{"formula": "Li₂SrPb", "sg": "Fm3̄m, No. 225", "xc": "r2SCAN meta-GGA", "magnetic moment [Bohr magnetons per atom]": 0.00}